DFT results

| Crystal | Space group | System | Method | Remark | Result |
|---|---|---|---|---|---|
| ordered Zr0.5Ti0.5PdCuAl | P-4m2 | neutral antisite Cu on the Pd sublattice, 32-atom cell | optPBE-vdW | - | DOS near EF (about ±0.4 eV) 0.427 states/eV per atom |
| YPt2Cu2 | I4/mmm | neutral Cu interstitial, 25-atom cell | DFT (r2SCAN) | - | DOS near EF (about ±0.4 eV) 0.352 states/eV per atom |
| Mg-La-Rh-Ag compound Mg4La2RhAg | Amm2 | - | DFT (r2SCAN) | - | DOS near EF (about ±0.4 eV) 0.571 states/eV per atom |
| ordered HfTe1.5Se1.5 | Pm | - | optB86b-vdW | doubtful | DOS near EF (about ±0.4 eV) 0.252 states/eV per atom |
| zirconium niobium nitride (ZrNb2N3) | R32 | N-site C, 16.7% C | DFT-LDA | - | DOS near EF (about ±0.4 eV) 0.377 states/eV per atom |
| Y8GeAs4S3 | R-3m | - | r²SCAN-L | - | DOS near EF (about ±0.4 eV) 0.237 states/eV per atom |
| distrontium cuprate | Immm | Sr-site La, 1 in 10 | r²SCAN+SOC | - | DOS near EF (about ±0.4 eV) 0.170 states/eV per atom |
| zirconium monophosphide | R3m | neutral interstitial Zr, 28-atom cell | SCAN | - | DOS near EF (about ±0.4 eV) 0.334 states/eV per atom |
| AgAl5 | P3m1 | In substituting for Al (site 6 of 10), 1 in 40 | DFT (PBEsol) | - | DOS near EF (about ±0.4 eV) 0.378 states/eV per atom |
| Mn-Cu-Al compound Mn3CuAl4 | P4/mmm | neutral antisite Mn on the Cu sublattice, 32-atom cell | DFT (r2SCAN) | - | DOS near EF (about ±0.4 eV) 0.502 states/eV per atom; DOS spin polarization near EF -29.94 %; M_tot per cell 35.55 μ_B; maximum site-projected spin moment 2.993 μ_B |
| titanium tantalum niobium carbide (TiTa3Nb2C3) | P3m1 | - | DFT (PBEsol) | - | DOS near EF (about ±0.4 eV) 0.538 states/eV per atom |
| chromium nitride (Cr8N) | P42/mnm | neutral Cr vacancy (14-fold site), 36-atom cell | DFT (PBEsol) | doubtful: the cells may be in different spin or electronic states, so their differences needn't come from the stated change | DOS near EF (about ±0.4 eV) 0.799 states/eV per atom |
| Sc-Ru-In-Ga compound Sc4RuInGa2 | R-3m | neutral antisite In on the Sc sublattice (8-fold site), 32-atom cell | DFT (PBEsol) | - | DOS near EF (about ±0.4 eV) 0.497 states/eV per atom |
| lanthanum platinum bismuthide | P63mc | neutral La vacancy, 54-atom cell | DFT (r2SCAN) | - | DOS near EF (about ±0.4 eV) 0.248 states/eV per atom |
| magnesium scandium titanium sulfide (MgScTiS4) | Imma | - | DFT (r2SCAN) | - | DOS near EF (about ±0.4 eV) 0.250 states/eV per atom; DOS spin polarization near EF 93.97 %; maximum site-projected spin moment 0.841 μ_B |
| Pd2SrGeP | I4mm | neutral antisite P on the Pd sublattice, 25-atom cell | DFT (PBEsol) | - | DOS near EF (about ±0.4 eV) 0.411 states/eV per atom |